Simulation summary

Pa3LiK2S8 [Cm] was studied in r²SCAN+rVV10, where its energy of formation equals -1.75 eV/atom.